{"formula": "Li3US4", "sg": "I4/mmm, no. 139", "xc": "DFT (r2SCAN)", "average atomic basin volume of lithium from Bader analysis [Å^3]": 3.7, "average atomic basin volume of uranium from Bader analysis [Å^3]": 18.1, "average atomic basin volume of sulfur from Bader analysis [Å^3]": 30.1}
{"formula": "Ti8V2Co", "sg": "C2/m, no. 12", "xc": "DFT (r2SCAN)", "average atomic basin volume of titanium from Bader analysis [Å^3]": 14.2, "average atomic basin volume of vanadium from Bader analysis [Å^3]": 19.3, "average atomic basin volume of cobalt from Bader analysis [Å^3]": 23.1}
{"formula": "CrNi7", "sg": "P4/mmm, no. 123", "xc": "DFT (r2SCAN)", "average atomic basin volume of chromium from Bader analysis [Å^3]": 9.6, "average atomic basin volume of nickel from Bader analysis [Å^3]": 10.9}
{"formula": "TaNiRuPd", "sg": "Pmmm, no. 47", "xc": "DFT (r2SCAN)", "average atomic basin volume of tantalum from Bader analysis [Å^3]": 12.6, "average atomic basin volume of nickel from Bader analysis [Å^3]": 11.7, "average atomic basin volume of ruthenium from Bader analysis [Å^3]": 15.8, "average atomic basin volume of palladium from Bader analysis [Å^3]": 15.6}
{"formula": "CsCuCdF6", "sg": "Imma, no. 74", "xc": "DFT (r2SCAN)", "average atomic basin volume of cesium from Bader analysis [Å^3]": 37.2, "average atomic basin volume of copper from Bader analysis [Å^3]": 6.9, "average atomic basin volume of cadmium from Bader analysis [Å^3]": 14.4, "average atomic basin volume of fluorine from Bader analysis [Å^3]": 14.7}
{"formula": "Na3AlB4O9", "sg": "P2_1/m, no. 11", "xc": "DFT (r2SCAN)", "average atomic basin volume of sodium from Bader analysis [Å^3]": 8.6, "average atomic basin volume of aluminum from Bader analysis [Å^3]": 3.6, "average atomic basin volume of boron from Bader analysis [Å^3]": 1.4, "average atomic basin volume of oxygen from Bader analysis [Å^3]": 16.0}
{"formula": "Cr2ZrTaO8", "sg": "Cmmm, no. 65", "xc": "r2SCAN+U", "average atomic basin volume of chromium from Bader analysis [Å^3]": 7.5, "average atomic basin volume of zirconium from Bader analysis [Å^3]": 9.9, "average atomic basin volume of tantalum from Bader analysis [Å^3]": 8.9, "average atomic basin volume of oxygen from Bader analysis [Å^3]": 12.3}
{"formula": "CH3NH3C4H5O6", "sg": "P1, no. 1", "xc": "r2SCAN+rVV10", "average atomic basin volume of carbon from Bader analysis [Å^3]": 6.2, "average atomic basin volume of hydrogen from Bader analysis [Å^3]": 4.1, "average atomic basin volume of oxygen from Bader analysis [Å^3]": 16.3, "average atomic basin volume of nitrogen from Bader analysis [Å^3]": 13.3}
{"formula": "Pd2MnGa", "sg": "I4/mmm, no. 139", "xc": "DFT (r2SCAN)", "average atomic basin volume of palladium from Bader analysis [Å^3]": 17.5, "average atomic basin volume of manganese from Bader analysis [Å^3]": 10.8, "average atomic basin volume of gallium from Bader analysis [Å^3]": 12.7}
{"formula": "Rb4Pa3US12", "sg": "Im-3m", "xc": "r2SCAN+rVV10", "average atomic basin volume of rubidium from Bader analysis [Å^3]": 28.2, "average atomic basin volume of protactinium from Bader analysis [Å^3]": 18.5, "average atomic basin volume of uranium from Bader analysis [Å^3]": 18.3, "average atomic basin volume of sulfur from Bader analysis [Å^3]": 32.0}
{"formula": "Mn3Al9Ge", "sg": "P63/mmc", "xc": "DFT (r2SCAN)", "average atomic basin volume of manganese from Bader analysis [Å^3]": 19.7, "average atomic basin volume of aluminum from Bader analysis [Å^3]": 12.7, "average atomic basin volume of germanium from Bader analysis [Å^3]": 17.9}
{"formula": "Sr3PdBi3", "sg": "C2/m, no. 12", "xc": "r2SCAN+rVV10", "average atomic basin volume of strontium from Bader analysis [Å^3]": 21.4, "average atomic basin volume of palladium from Bader analysis [Å^3]": 27.0, "average atomic basin volume of bismuth from Bader analysis [Å^3]": 44.3}
{"formula": "Zr13Zn2", "sg": "P-1, no. 2", "xc": "DFT (r2SCAN)", "average atomic basin volume of zirconium from Bader analysis [Å^3]": 22.0, "average atomic basin volume of zinc from Bader analysis [Å^3]": 22.7}
{"formula": "TiTeSe4", "sg": "P2/m, no. 10", "xc": "r2SCAN+rVV10", "average atomic basin volume of titanium from Bader analysis [Å^3]": 9.9, "average atomic basin volume of tellurium from Bader analysis [Å^3]": 21.1, "average atomic basin volume of selenium from Bader analysis [Å^3]": 30.0}
{"formula": "CsBeCrSe3", "sg": "Cmcm, no. 63", "xc": "r2SCAN+rVV10", "average atomic basin volume of cesium from Bader analysis [Å^3]": 35.3, "average atomic basin volume of beryllium from Bader analysis [Å^3]": 2.3, "average atomic basin volume of chromium from Bader analysis [Å^3]": 10.8, "average atomic basin volume of selenium from Bader analysis [Å^3]": 32.6}
{"formula": "C12H12Cl4N2O4", "sg": "C2/c, no. 15", "xc": "r2SCAN+rVV10", "average atomic basin volume of carbon from Bader analysis [Å^3]": 7.4, "average atomic basin volume of hydrogen from Bader analysis [Å^3]": 5.9, "average atomic basin volume of oxygen from Bader analysis [Å^3]": 15.6, "average atomic basin volume of nitrogen from Bader analysis [Å^3]": 10.7, "average atomic basin volume of chlorine from Bader analysis [Å^3]": 28.4}